First-principles data

formula, space group, system, method, result
lithium tetraselenophosphate, I-42m, -, PBEsol, crystal density 3.396 g/cm3; mean NN distance 2.344 Å; a-axis length 5.952 Å; unit-cell edge length c 10.15 Å; average nearest-neighbor distance at the 4-coordinate Li site 2.550 Å
Rb2CaMgSb2, I4mm, -, PET-MAD-S 1.6 (machine-learned potential), bulk modulus K 21 GPa
CoPt2Zn, P4mm, -, mBEEF, DOS within ~0.2 eV of EF 0.448 states/eV per atom; mean magnitude of the group velocity on the Fermi surface 5.816 10⁵ m/s; spin polarization P close to the Fermi level -19.55 %; largest local magnetic moment (spin contribution) 1.951 Bohr magnetons
Al2SSe2, Cc, -1% [001] uniaxial strain, HSE06, calculated Eg (direct) 3.736 eV; hole conductivity effective mass (directional harmonic mean) 1.331 m₀; elastic strain energy 0.590 meV atom⁻¹; uniaxial stress (tension positive) -0.734 GPa
CaMnF6, R-3, -, rSCAN, largest local magnetic moment (spin contribution) 2.506 Bohr magnetons
Sr3MoO6, C2/m, -2.25% [010] uniaxial strain, HSE06, calculated E_gap 3.66 eV
Zr6IrSe2, P-62m, -, SevenNet-l3i5 (machine-learned potential), lowest optical-branch frequency at the BZ center (negative for an imaginary mode) 41.65 cm⁻¹
ordered Zn1.5Cd0.5GaNO2, P1, "[100] axis strained by +1.5%, remaining dimensions unchanged", PBEsol, hole conductivity effective mass (directional harmonic mean) 0.381 m₀; elastic strain energy 2.029 meV atom⁻¹; uniaxial stress (tension positive) 3.762 GPa